Simulation summary

With r²SCAN-L, we obtain for GeLiP (P3m1, #156) a direction-averaged hole mass m_h (harmonic mean) of 0.558 m_e.

Calculations on intermetallic RbLi2Bi (R-3m, #166) with PBEsol+D3(BJ) (remark: doubtful: the gap is so narrow that the bands may be inverted) yield a direction-averaged hole mass m_h (harmonic mean) of 0.165 m_e.

With r2SCAN, we obtain for B2Ga2InP5 (Cm, #8) a direction-averaged hole mass m_h (harmonic mean) of 0.388 m_e, a Hill-averaged shear modulus G_H of 70.11 GPa, a Young's modulus (Voigt–Reuss–Hill average) of 170.6 GPa, a VRH Poisson's ratio of 0.217 and a calculated Vickers hardness (empirical relation) of 10.59 GPa.

Calculations on Be3HgSTe3 (Amm2, #38) with r²SCAN+rVV10 yield a direction-averaged hole mass m_h (harmonic mean) of 0.266 m_e.